Calculated properties

DFT (LDA) gives ScNiSn(100) surface [Pnma, orthorhombic] (d_slab = 9.9 Å) a workfunction of 4.28 eV.
DFT-PBEsol predicts that AuCu3Sn4(10-10) surface [P-3m1, trigonal] (d_slab = 3.6 Å) has a workfunction of 4.41 eV.
DFT (r2SCAN) predicts that a slab cut parallel to the (100) plane of CaMgPd (≈14 Å thick, Mg → In substitution at the outermost Mg sites) has a workfunction of 3.90 eV.
optB88-vdW predicts that Hf2VN3(10-10) surface [P-3m1, trigonal] (d_slab = 8.1 Å) (remark: doubtful) has a workfunction of 3.96 eV.
HISS gives Mg5Rh6Sn(010) surface [Cmmm, orthorhombic] (d_slab = 13.1 Å) a workfunction of 4.30 eV.
vdW-DF-C09 gives a slab cut parallel to the (110) plane of TiAg2Al (≈8 Å thick, Ti → Ta substitution at the outermost Ti sites) a workfunction of 4.37 eV.
DFT-PBEsol predicts that PdAg2(001) surface [I4/mmm, tetragonal] (d_slab = 5.9 Å) (remark: doubtful) has a workfunction of 4.44 eV.
r2SCAN+rVV10 predicts that ScNiAlN(100) surface [P4/nmm, tetragonal] (d_slab = 6.6 Å) has a workfunction of 3.71 eV.
hybrid DFT (HSE06) predicts that Au5Zn2(100) surface [C2/c, monoclinic] (d_slab = 12.7 Å) has a workfunction of 4.62 eV.
vdW-DF-cx predicts that the (010) surface of BaCu2Si [Pmmn] (13.1 Å film) has a workfunction of 3.26 eV.
DFT (LDA) gives Fe4PtNi(110) surface [Pmmm, orthorhombic] (d_slab = 6.2 Å) a workfunction of 4.99 eV.
v2-sregTM gives an As substitutional on Se (As_Se) (next to 1 Mo and 2 Ti) in a sheet of TiMoSe4 (with 6.25% arsenic) a workfunction of 5.60 eV.